Simulation summary

Formula; Symmetry; Case; measured; Functional; Remark; Average electron effective mass [m_e]
Ca2AsI; No. 156; +1.12% [0001]/[1-100] shear strain; -; LDA; doubtful; 0.66
LuGaB2O6; R-3; -; -; r²SCAN; -; 0.58
anatase TiO2; I41/amd; +3.38% shear strain between [001] and [100]; unstrained TiO2 (anatase, I41/amd): electron mass 1 m_e (single crystal); PBEsol; -; 0.57
PbGe2H6; C2/m; -; -; r²SCAN; doubtful: the gap is so narrow that the bands may be inverted; 0.19
Mg2TiSiN4; No. 26; -; -; PBEsol; -; 3.93
CdAl4SbAs3Se; No. 6; biaxially strained by +2.25% in the (100) plane; -; mBEEF; -; 0.12
Sc2CoAlO6; No. 146; -; -; r²SCAN; -; 3.64
Ba2TeSe2; No. 139; -; -; GLLB-SC; -; 0.39
C6H6N2O2; No. 33; at 4 gigapascals; -; PBEsol+D3(BJ); -; 2.18
Ca3Sc3Si2TaO14; P321; -; -; PBEsol; doubtful; 4.63
BaAg2SiO3Se; Cmm2; -; -; HSE06; -; 0.35
InBiV2O8; I-4; -; -; HSE06; -; 1.32
In2B3N5; I-4m2; at 8 GPa; -; HSE06; -; 0.32
post-perovskite Al2O3; -; at 3 gigapascals; -; PBEsol; -; 0.36
MgGeO3; No. 99; -; -; rev-vdW-DF2; -; 0.24
HgSiCl6; No. 148; -; -; GLLB-SC; -; 0.59
Cu2ZnCdGa2S6; P1; +2.4% biaxial strain in the (001) plane; -; LDA; -; 0.11
2H-WS2; -; +2.4% [11-20]/[1-100] shear strain; -; r2SCAN+rVV10; doubtful; 0.53
YTaN2O; No. 99; at 10 gigapascals; -; TPSS; -; 0.21
C10H6Tl2F4N4; C2/m; at 4 GPa; -; GLLB-SC; -; 1.47
PbNiC2O6; No. 166; at 5 gigapascals; -; PBEsol; doubtful; 1.64
C2N4O4S3; C2/c; -; -; optB88-vdW; -; 3.76
KTlI2; No. 166; at 6 gigapascals; -; PBEsol; -; 0.70
SrCa2Te3; No. 164; -; -; MN15-L; -; 0.36